First-principles data

At the r2SCAN level, O diffusion along the coincidence interface of Cu(111) with bcc Ta(110) (matched at 14:10 surface cells, rotated by 10.2°, Ta strained by 3.1% and -2.7%) (remark: this method missed its lab check; an idealized interface) shows a segregation energy from its most stable site in bulk Cu (negative if bound) of -4.23 eV. At the scalar-relativistic CCSD(T) level, an isolated pair of neutral B and Cs atoms (lowest electronic state found, head-on collision, by centre-of-mass energy) (remark: not checked against measurements; the basis may hold a barely bound electron too tightly) shows a distance of closest approach (at 1000 eV) of 0.4161 Å. At the RPBE on rescaled rev-vdW-DF2 geometries level, the Si-terminated C54-TiSi$_2$(111) surface with one Si atom at 0.6 Å depth replaced by Mo (axes a < b < c) (remark: the same calculation in rev-vdW-DF2 missed its lab check on pure metals; the clean surface is partly reconstructed) shows a substitution energy (Mo taken from solid Mo, Si returned to solid Si) of 2.07 eV and a segregation energy (from the like site 4.4 Å deep, negative if this site is favored) of 0.51 eV. According to RPBE on rescaled rev-vdW-DF2 geometries, Ta in place of one Al atom in the top plane of the Al-terminated Al3Ti(110) surface (remark: the same calculation in rev-vdW-DF2 missed its lab check on pure metals) has a substitution energy (Ta taken from solid Ta, Al returned to solid Al) of 1.94 eV and a segregation energy (from the like site 5.4 Å deep, negative if this site is favored) of 0.74 eV. According to r2SCAN-D4//ωB97X-D3(BJ), the product complex of the gas-phase ligand exchange SiH3N(CH3)2 + Al(C2H5)3 → SiH2(CH2CH3)(N(CH3)2) + AlH(C2H5)2 (singlet) (remark: not checked against measurements) has an enthalpy at 298 K relative to the separated reactants of -112.5 kJ/mol. According to PBEsol, a 2-atom Ir cluster on Mo(110) (lowest form found, unreacted with the surface) (remark: the same calculation in r2SCAN+rVV10 missed its lab check) has a binding energy per atom against isolated adatoms (positive if bound) of 0.06 eV, an energy to detach one atom as an isolated adatom of 0.12 eV, an energy per atom relative to the bulk metal of 0.18 eV and a binding energy per atom against free atoms (positive if bound) of 8.20 eV. At the PBE0-D3(BJ)//ωB97X-D3(BJ) level, the gas-phase dissociative ionization e⁻ + Mo(EtCp)2 → Mo(EtCp)⁺ (rearranged) + EtCp + 2 e⁻ (remark: not checked against measurements) shows a thermochemical threshold energy at 0 K of 10.94 eV. At the HSE06 (relaxed in HSE06) level, F-doped amorphous Ga-Zn-O (one F_O, Ga:Zn = 1:5) (mean over sites) (remark: a learned potential made the glass; not checked against measurements) shows a reaction energy of filling the O vacancy (negative if favourable) (from ½F2, charge 0 when empty and +1 when filled, Fermi level at the conduction band minimum) of -3.90 eV and a reaction energy of filling the O vacancy (negative if favourable) (from ½F2, charge +2 when empty and +1 when filled, Fermi level at the conduction band minimum) of -4.81 eV. According to optB88-vdW//rev-vdW-DF2, PF$_3$ adsorbed on δ-Ni$_2$Si(100) (b < a < c setting) with Ni termination (remark: the same calculation in rev-vdW-DF2 missed its lab check) has an adsorption energy (negative if bound) of -1.62 eV and a formation energy (against HF(g), PH3(g) and H2(g)) of -3.17 eV. At the RPBE + harmonic transition-state theory on rescaled r2SCAN geometries and vibrations level, H migration by the interstitial mechanism in NbC in Fm-3m (no tunneling) (remark: not checked against measurements; the barrier differs much at the rougher settings that chose the path; most of the impurity would be trapped at vacancies, so a measured diffusivity would be lower) shows a log10 of the diffusivity in m²/s (100 °C) of -11.2, a log10 of the diffusivity in m²/s (400 °C) of -9.1, a log10 of the diffusivity in m²/s (800 °C) of -7.9, an activation energy of diffusion (Arrhenius slope at 400 °C) of 0.39 eV and a log10 of the diffusion prefactor D0 in m²/s (400 °C) of -6.2. According to DD-r2SCAN, the Ru interstitial ($\mathrm{Ru_{i}}$) in α-Al$_2$O$_3$ (net spin 2 μB at charge 0 and 1 μB at charge -1) (remark: the spin is unsure; a lower electronic state was found; one charge is never the lowest (negative U); one vibration describes it poorly; such values missed their lab check) has a Huang Rhys factor (charge 0, from the geometry of charge -1) of 86, an effective phonon energy (charge 0, along the 0/-1 configuration coordinate) of 27 meV, an effective phonon energy (charge -1, along the 0/-1 configuration coordinate) of 29 meV and an emission width at 0 K (hole capture at charge -1) of 0.56 eV. At the r2SCAN molecular dynamics level, one impact of a neutral 5 eV Cl atom on F-passivated 2×1 Si(100) surface with each dimer atom capped by a single F (incident along the normal, on a line that passes 1.31 Å from Si 2.5 Å below the top and 0.63 Å from Si 3.9 Å below the top, slab at 0 K, depths below the host's highest atom, negative above it) (remark: the total energy wasn't well conserved; one trajectory, not a mean) shows a gain in potential energy (at 73.8 fs) of -0.78 eV, a gain in potential energy (at 86.4 fs) of 1.00 eV, a gain in potential energy (at 97.7 fs) of 2.35 eV, a gain in potential energy (at 106.5 fs) of 2.71 eV, a gain in potential energy (at 175.5 fs) of 2.34 eV and a gain in potential energy (at 229.5 fs) of 1.24 eV. According to r2SCAN, an H atom (of a hydroxyl; nearest O at 0.984 and 1.95 Å; its O has In at 2.12 Å (which has 6 O), In at 2.20 Å (6 O), In at 2.38 Å (6 O)) at interstitial H (charge +1; as a hydroxyl; nearest metals In at 2.7 Å, In at 2.7 Å, In at 2.8 Å, In at 3.0 Å and In at 3.1 Å) in amorphous 4:1:1 indium-gallium-zinc oxide (remark: such values missed their lab check, which had only other elements; a learned potential made the glass; the structure isn't a minimum in HSE06; includes a lasting rearrangement of the glass) has a quadrupole coupling C_Q of ²H of 0.236 MHz and a field-gradient asymmetry η of 0.03. At the r2SCAN-D4//ωB97X-D3(BJ) level, gas-phase ligand exchange between MoOCl$_4$ and Al(CH$_3$)$_3$ to form MoO(CH$_3$)Cl$_3$ and Al(CH$_3$)$_2$Cl (remark: not checked against measurements) shows a transition-state enthalpy at 298 K (relative to the separated reactants, singlet path, step 2 of 2) of -36.1 kJ/mol. According to r2SCAN+rVV10, the added Co atom (originally bonded to 3 Co) carrying 2 CH3COO on Co(0001) with an adatom (1.31 nm² cell) has a Bader charge of the Co atom of 0.63 e, a total Bader charge of the ligands of -1.40 e, an outward displacement of the Co atom of 0.12 Å, a length of the Co atom's shortest bond to the surface of 2.25 Å and a number of the Co atom's remaining bonds to the surface of 4. According to harmonic transition-state theory on rev-vdW-DF2, the reaction Mo((CH3)3CN)2(N(CH3)2)2(NH)* + H* → Mo((CH3)3CN)2(N(CH3)2)(NH)* + HN(CH3)2* on Mo/N-terminated β-Mo2N(001) (remark: this method missed its lab check on barriers; the program warned about an electronic state) has a log10 of the backward rate constant in s⁻¹ (300 °C, per site at unit coverages) of -13.9. According to HSE06 on r2SCAN geometries, a Zn atom (neighbours O at 1.84, 1.93 and 1.96 Å; nearest metal In at 2.84 Å; 2.28 Å from the defect) at an O vacancy (charge +2; the missing O was bonded to 1 In, 1 Ga and 2 Zn; nearest metals Zn at 2.3 Å, In at 2.7 Å, Zn at 2.7 Å, Ga at 2.9 Å and Ga at 3.3 Å) in amorphous 3:1:2 indium-gallium-zinc oxide (remark: such values missed their lab check; a learned potential made the glass) has a quadrupole coupling C_Q of ⁶⁷Zn of 39.2 MHz and a field-gradient asymmetry η of 0.52. At the HSE06 level, O vacancy with 2 added H atoms near the amorphous Al$_2$O$_3$/amorphous InGa$_3$Zn$_2$O$_8$ interface (5.2 Å into the amorphous Al2O3 from interface 1) (remark: one site in one model; a lower structure may be missing; not checked against measurements) shows a binding energy (positive if bound) relative to 2 free H atoms (charge +2 before and after) of 5.82 eV and a binding energy (positive if bound) relative to 2 free H atoms (Fermi level at the CBM of amorphous InGa3Zn2O8) of 5.82 eV. According to optB88-vdW//r2SCAN+rVV10, the reaction HfCp(NMe2)3 → C11H22HfN3* + H* (by C-H scission; HfCp(NMe2)3 = (cyclopentadienyl)tris(dimethylamido)hafnium) at a full inhibitor layer of thiophene (bound by thiophene → C4H4S*; 2.7 per nm²) on bare W(110) (1.48 nm² cell) (remark: not checked against measurements; a product has no bond to the surface, and might desorb) has a reaction energy (from the separated reactants to the adsorbed products) of -0.21 eV. At the optB88-vdW//rev-vdW-DF2 level, c-[C(CH(CH$_3$)$_2$)CH$_2$CH$_2$C(CH$_3$)CHCH]* → c-[C(CH(CH$_3$)$_2$)CHCH$_2$C(CH$_3$)CHCH]* + H* on Ru(0001) (remark: the same calculation in rev-vdW-DF2 missed its lab check) shows an activation barrier from the adsorbed reactant of 0.40 eV and an energy of the transition state relative to the gas-phase reactant of -1.93 eV. At the r2SCAN level, substitutional beryllium on an titanium site in a-Ti$_{42}$C$_{17}$N$_{41}$ (mean over sites) (remark: not checked against measurements; a learned potential made the glass) shows a substitution energy (against bulk Be and bulk Ti) of 2.07 eV. At the a collision-limit estimate on CCSD(T)//PBE0-D3(BJ) level, the gas-phase reaction Ti(NH2)(OMe)3 → Ti(OMe)3 + NH2 (remark: not checked against measurements) shows a log10 of an upper bound on the high-pressure rate constant in s⁻¹ (200 °C) of -17.4, a log10 of an upper bound on the high-pressure rate constant in s⁻¹ (300 °C) of -11.0 and a log10 of an upper bound on the high-pressure rate constant in s⁻¹ (400 °C) of -6.4. According to LDA, TiO$_2$ in the rutile structure with Zr occupying 1 of the Ti sites in 8 formula units ((001) film at +2% biaxial strain, space group C2, the ideal rutile cell's axes a ≤ b, single domain at 0 K and fixed strain) (remark: the same calculation in r2SCAN+rVV10 missed its lab check; a very soft mode makes the permittivity uncertain normal to the film; functionals disagree on how polar it is; the cell is polar, so this may be a frozen ferroelectric's response; undoped rutile TiO2 comes out much too soft) has a mean static permittivity of 308, a static permittivity normal to the film of 205, a static permittivity along a of 360, a static permittivity along b of 360 and a static permittivity along c of 205. At the transition-state theory on rev-vdW-DF2//r2SCAN+rVV10 level, the reaction Ru(tmm)(CO)3 → Ru(tmm)(CO)2* + CO (Ru(tmm)(CO)3 = tricarbonyl(trimethylenemethane)ruthenium) at a full inhibitor layer of acetylacetone (enol) (bound by Hacac + OH* → C5H7O2* + H2O; 2.0 per nm²) on amorphous TiO$_2$ surface with an OH density of 4.1 nm⁻² (1.46 nm² cell, gas at 10 Pa) (remark: not checked against measurements; an unconfirmed saddle; one patch of a glass that a learned potential made; with estimated vibrations) shows a log10 of the net rate per site in s⁻¹, ignoring competing reactions (150 °C) of -18.6, a log10 of the net rate per site in s⁻¹, ignoring competing reactions (250 °C) of -15.2 and a log10 of the net rate per site in s⁻¹, ignoring competing reactions (350 °C) of -12.9.